Simulation summary

Task: estimate the PET-OMat-S (machine-learned potential) result for Ag12Ga3Sn [P4/mmm].
Answer: bulk modulus 78 GPa

Task: estimate the PET-OMat-S (machine-learned potential) result for MgZn4S3Te2 [#160] (remark: without LO-TO splitting).
Answer: highest zone-center phonon 327 cm-1

Task: estimate the r2SCAN meta-GGA result for MoWCo4Ni2 [#65] (-2.4% biaxial strain in the (010) plane).
Answer: volume 11 Å³/atom

Q: What does TM give for KCN [#160] (at 5 GPa)?
A: The volume is 16 Å³/atom.

Task: estimate the r2SCAN meta-GGA result for Ba3La6CoCu2 [#162] (P-31m order with 33% unlike pairs).
Answer: density 5.104 g/cm³, mean distance to the nearest neighbour 3.192 Å, lattice constant a 7.341 Å and lattice constant c 19.96 Å

Task: estimate the SevenNet-l3i5 (machine-learned potential) result for YGeTaO6 [P312] (-2% biaxial strain in the (0001) plane).
Answer: energy relative to the unstrained cell 9.982 meV/atom and mean in-plane stress, positive in tension -6.394 GPa

Task: estimate the vdW-DF2 result for Pb3Zn3S2Te4 [#99] (remark: doubtful: it includes the strain energy of another functional's geometry).
Answer: formation energy -0.3 eV/atom

Q: What does r2SCAN meta-GGA give for Be2BO3H [#167] (+1.5% biaxial strain in the (0001) plane)?
A: The volume is 10 Å³/atom.

Task: estimate the HSE06 hybrid DFT result for Fe6InSb [#123].
Answer: magnetic moment 2.1 μB/atom

Task: estimate the r2SCAN meta-GGA result for Ti3Pt [#223].
Answer: Poisson's ratio (Hill average) 0.347, longitudinal speed of sound in a polycrystal 5.280 km/s, transverse speed of sound in a polycrystal 2.555 km/s and elastic Debye temperature 340.2 K

Task: estimate the HSE06+D3(BJ) result for C10H10Cl4N2Pt [C2/m] (at 3 GPa).
Answer: calculated smallest direct gap 2.170 eV

Q: What does DFT (PBEsol) give for TaMnPd6 [#123] (at 5 GPa)?
A: The change in volume is -2.295 %.